Computed values

Cs2YbIBrCl2 [I4mm, tetragonal] / r²SCAN+rVV10 / V_zz(Br) 4.21 ×10²¹ V/m² / asymmetry parameter of the electric field gradient at Br 0.00 / magnitude of e²qQ/h at the Br site 31.5 MHz / max. NQR freq. (Br) 15.7 MHz / V_zz(Cl) 3.56 ×10²¹ V/m² / asymmetry parameter of the electric field gradient at Cl 0.25